DFT results

scalar-relativistic MP2 predicts that the isolated neutral Ni–Lu diatomic system (lowest electronic state found, head-on collision, by centre-of-mass energy) (remark: not checked against measurements) has a minimum internuclear distance at a collision energy of 300 eV of 0.841 angstrom.
scalar-relativistic LDA predicts that the isolated neutral Kr–Ag diatomic system (lowest electronic state found, head-on collision, by centre-of-mass energy) (remark: not checked against measurements) has a minimum internuclear distance at a collision energy of 1000 eV of 0.663 angstrom and a minimum internuclear distance at a collision energy of 3000 eV of 0.4702 angstrom.
scalar-relativistic MP2 gives the isolated neutral V–La diatomic system (lowest electronic state found, head-on collision, by centre-of-mass energy) (remark: not checked against measurements) a minimum internuclear distance at a collision energy of 100 eV of 1.087 angstrom, a minimum internuclear distance at a collision energy of 300 eV of 0.855 angstrom, a minimum internuclear distance at a collision energy of 1000 eV of 0.613 angstrom and a minimum internuclear distance at a collision energy of 3000 eV of 0.4386 angstrom.
scalar-relativistic MP2 predicts that an isolated pair of neutral Cr and Sr atoms (lowest electronic state found, head-on collision, by centre-of-mass energy) (remark: not checked against measurements; far from CCSD(T), as second order isn't enough) has a minimum internuclear distance at a collision energy of 30 eV of 1.302 angstrom.
scalar-relativistic r2SCAN predicts that an isolated pair of neutral Be and C atoms (lowest electronic state found, head-on collision, by centre-of-mass energy) (remark: not checked against measurements) has a minimum internuclear distance at a collision energy of 1 eV of 1.197 angstrom, a minimum internuclear distance at a collision energy of 3 eV of 1.117 angstrom, a minimum internuclear distance at a collision energy of 10 eV of 0.952 angstrom, a minimum internuclear distance at a collision energy of 30 eV of 0.710 angstrom, a minimum internuclear distance at a collision energy of 100 eV of 0.4543 angstrom and a minimum internuclear distance at a collision energy of 300 eV of 0.2926 angstrom.
scalar-relativistic r2SCAN gives the isolated neutral He–Sr diatomic system (lowest electronic state found, head-on collision, by centre-of-mass energy) (remark: not checked against measurements) a minimum internuclear distance at a collision energy of 1000 eV of 0.2491 angstrom and a minimum internuclear distance at a collision energy of 3000 eV of 0.1414 angstrom.
scalar-relativistic r2SCAN gives an isolated pair of neutral Cr and Ni atoms (lowest electronic state found, head-on collision, by centre-of-mass energy) (remark: not checked against measurements) a minimum internuclear distance at a collision energy of 1 eV of 1.650 angstrom, a minimum internuclear distance at a collision energy of 3 eV of 1.529 angstrom, a minimum internuclear distance at a collision energy of 10 eV of 1.342 angstrom, a minimum internuclear distance at a collision energy of 30 eV of 1.143 angstrom, a minimum internuclear distance at a collision energy of 100 eV of 0.914 angstrom and a minimum internuclear distance at a collision energy of 300 eV of 0.707 angstrom.
scalar-relativistic ωB97M-V gives the isolated neutral Ga–Ir diatomic system (lowest electronic state found, head-on collision, by centre-of-mass energy) (remark: not checked against measurements; lacks spin-orbit coupling, which matters here) a minimum internuclear distance at a collision energy of 1 eV of 1.798 angstrom, a minimum internuclear distance at a collision energy of 3 eV of 1.724 angstrom, a minimum internuclear distance at a collision energy of 10 eV of 1.575 angstrom, a minimum internuclear distance at a collision energy of 30 eV of 1.376 angstrom and a minimum internuclear distance at a collision energy of 100 eV of 1.122 angstrom.
scalar-relativistic MP2 predicts that the isolated neutral Be–Ni diatomic system (lowest electronic state found, head-on collision, by centre-of-mass energy) (remark: not checked against measurements) has a minimum internuclear distance at a collision energy of 30 eV of 0.857 angstrom, a minimum internuclear distance at a collision energy of 100 eV of 0.653 angstrom, a minimum internuclear distance at a collision energy of 300 eV of 0.4662 angstrom, a minimum internuclear distance at a collision energy of 1000 eV of 0.2916 angstrom and a minimum internuclear distance at a collision energy of 3000 eV of 0.177 angstrom.
scalar-relativistic PBE0 gives the isolated neutral He–Si diatomic system (lowest electronic state found, head-on collision, by centre-of-mass energy) (remark: not checked against measurements) a minimum internuclear distance at a collision energy of 1000 eV of 0.1648 angstrom and a minimum internuclear distance at a collision energy of 3000 eV of 0.0822 angstrom.
scalar-relativistic r2SCAN gives the isolated neutral Cr–Hf diatomic system (lowest electronic state found, head-on collision, by centre-of-mass energy) (remark: not checked against measurements; lacks spin-orbit coupling, which matters here) a minimum internuclear distance at a collision energy of 1 eV of 1.711 angstrom, a minimum internuclear distance at a collision energy of 3 eV of 1.613 angstrom, a minimum internuclear distance at a collision energy of 10 eV of 1.448 angstrom, a minimum internuclear distance at a collision energy of 30 eV of 1.260 angstrom and a minimum internuclear distance at a collision energy of 100 eV of 1.034 angstrom.
scalar-relativistic PBE0 predicts that an isolated pair of neutral Pd and Ag atoms (lowest electronic state found, head-on collision, by centre-of-mass energy) (remark: not checked against measurements) has a minimum internuclear distance at a collision energy of 1000 eV of 0.701 angstrom and a minimum internuclear distance at a collision energy of 3000 eV of 0.505 angstrom.